Simulation summary

* NiPdTe (space group Pnma, No. 62): r²SCAN enthalpy of formation -0.1 eV/atom